First-principles data

Calculations on Si3GeN4 (Pm) with r2SCAN yield a mean distance from Si to its 3 nearest neighbours of 1.744 Å and a mean distance from Ge to its 3 nearest neighbours of 1.842 Å. Calculations on Ca2Zn2SiGe (C2/m) with r2SCAN yield a mean distance from Si to its 3 nearest neighbours of 2.417 Å and a mean distance from Ge to its 3 nearest neighbours of 2.460 Å. With r2SCAN, we obtain for Sr4Au6GaSi (strontium gold gallium silicide) (Fmm2) a mean distance from Si to its 3 nearest neighbours of 2.472 Å.